Simulation summary

α-AlF3(01-12) with one added AlF3 unit, reaction Al* + 3 F* + SiCl4(g) → AlF2Cl(g) + SiFCl3(g) at the added Al atom (originally bonded to 5 F), 1.92 nm² cell / RPBE//r²SCAN+rVV10 (remark: r2SCAN+rVV10 missed its lab check on which materials etch) / energy of the overall reaction per atom removed 1.55 eV
LaF$_3$(0001) surface, reaction La* + 3 F* + TMEDA(g) → La vacancy + LaF3(TMEDA)(g) (TMEDA = tetramethylethylenediamine) at a top La atom (originally bonded to 9 F), 1.33 nm² surface cell / r²SCAN+rVV10 (remark: not checked against measurements) / energy of the overall reaction per atom removed 4.48 eV
MgCl$_2$(10$\bar{1}$4) surface, reaction Mg* + 2 Cl* + CH3OH(g) → Mg vacancy + MgCl(OCH3)(g) + HCl(g) at a top Mg atom (originally bonded to 5 Cl), 1.56 nm² surface cell / RPBE//r²SCAN+rVV10 (remark: r2SCAN+rVV10 missed its lab check on which materials etch) / energy of the overall reaction per atom removed 2.85 eV
fluorinated monoclinic HfO2(-111), with 18.3 F per nm², reaction Hf* + 4 F* + 3 Ga(NMe2)3(g) → Hf vacancy + HfF(NMe2)3(g) + 3 GaF(NMe2)2(g) at a top Hf atom (originally bonded to already come out onto the surface, 6.3 Å from its site, and has 6 F), in a rebuilt form of the surface, 1.31 nm² cell / r²SCAN+rVV10 (remark: this method missed its lab check on which materials etch; the surface has many rebuilt forms, and lower ones may exist; the surface is metastable, as it has a lower form) / energy of the overall reaction per atom removed 4.09 eV
NiCl$_2$ bulk [R-3m], etch reaction NiCl2(s) + 2 PMe3(g) → NiCl2(PMe3)2(g) / HSE06-D3(BJ)//r²SCAN+rVV10 (remark: only r2SCAN+rVV10 has a lab check's verdict; another spin state is close in energy) / energy of the overall reaction per atom removed -0.46 eV
HfF$_4$(100) surface, reaction Hf* + 4 F* + 3 CF3COOH(g) → Hf vacancy + HfF(CF3COO)3(g) + 3 HF(g) at a top Hf atom (originally bonded to 6 F), 1.52 nm² surface cell / HSE06-D3(BJ)//r²SCAN+rVV10 (remark: r2SCAN+rVV10 missed its lab check on which materials etch) / energy of the overall reaction per atom removed 3.76 eV
fluorinated bixbyite In2O3(111), with 3.4 F per nm², reaction In* + 3 F* + 2 CH4(g) → In vacancy + InF(CH3)2(g) + 2 HF(g) at a top In atom (originally bonded to 3 O and 3 F), 1.78 nm² cell / ωB97M-V//r²SCAN+rVV10 (remark: r2SCAN+rVV10 missed its lab check on which materials etch) / energy of the overall reaction per atom removed 7.87 eV
CuCl2(001), reaction Cu* + 2 Cl* + CH3OH(g) → Cu vacancy + CuCl(OCH3)(g) + HCl(g) at a top Cu atom (originally bonded to 4 Cl), 1.67 nm² cell / rev-vdW-DF2//r²SCAN+rVV10 (remark: r2SCAN+rVV10 missed its lab check on which materials etch; a lower magnetic state may exist; its electronic state is in doubt) / energy of the overall reaction per atom removed 3.28 eV
fluorinated monoclinic HfO2(-111), with 18.3 F per nm², reaction Hf* + 4 F* + Hhfac(g) → Hf vacancy + HfF3(hfac)(g) + HF(g) at a top Hf atom (originally bonded to already come out onto the surface, 6.3 Å from its site, and has 6 F), in a rebuilt form of the surface, 1.31 nm² cell / r²SCAN+rVV10 (remark: this method missed its lab check on which materials etch; the surface has many rebuilt forms, and lower ones may exist; the surface is metastable, as it has a lower form) / energy of the overall reaction per atom removed 2.72 eV
MgF2(110), reaction Mg* + 2 F* + TMEDA(g) → Mg vacancy + MgF2(TMEDA)(g) (TMEDA = tetramethylethylenediamine) at a top Mg atom (originally bonded to 5 F), 1.58 nm² cell / RPBE//r²SCAN+rVV10 (remark: not checked against measurements) / energy of the overall reaction per atom removed 2.72 eV
GaF$_3$(01$\bar{1}$2), fivefold site, reaction Ga* + 3 F* + NH3(g) → Ga vacancy + GaF3(NH3)(g) at a top Ga atom (originally bonded to 5 F), 2.01 nm² surface cell / rev-vdW-DF2//r²SCAN+rVV10 (remark: not checked against measurements) / energy of the overall reaction per atom removed 2.19 eV
β-phase ZrF$_4$($\bar{1}$11), reaction Zr* + 4 F* + Zn(C2H5)2(g) → Zr vacancy + ZrF3(C2H5)(g) + ZnF(C2H5)(g) at a top Zr atom (originally bonded to 6 F), 1.80 nm² surface cell / HSE06-D3(BJ)//r²SCAN+rVV10 (remark: r2SCAN+rVV10 missed its lab check on which materials etch) / energy of the overall reaction per atom removed 3.53 eV